Task: estimate the DFT-PBEsol result for Zn2NbMg (110) (P4/mmm) (8.3 Å film).
Answer: surface energy 1.43 J/m2

Q: What does DFT (r2SCAN) give for Ba4SbTe2Cl (100) (I4/mmm) (10.3 Å film)?
A: The surface energy is 0.30 J/m2.

Task: estimate the PBEsol+U result for HfMnF6 (10-10) (R-3) (6.7 Å film) (remark: doubtful: it includes the strain energy of another functional's geometry).
Answer: surface energy 0.39 J/m2

Task: estimate the DFT (r2SCAN) result for the (0001) surface of Co3Ga4 (R-3m) (12.8 Å film).
Answer: surface energy 1.50 J/m2

Q: What does DFT-PBEsol give for KClF2 (11-20) (R-3m) (6.5 Å film)?
A: The surface energy is 0.16 J/m2.

Task: estimate the DFT (LDA) result for Cu2Ag7 (010) (P-1) (9.6 Å film) (remark: doubtful: it includes the strain energy of another functional's geometry).
Answer: surface energy 1.67 J/m2

Q: What does hybrid DFT (HSE06) give for SnGa6 (101) (P4/nbm) (4.7 Å film) (remark: doubtful: it includes the strain energy of another functional's geometry)?
A: The surface energy is 0.45 J/m2.

Task: estimate the DFT (r2SCAN) result for NiCdF4 (100) (Cmmm) (10.4 Å film).
Answer: surface energy 0.73 J/m2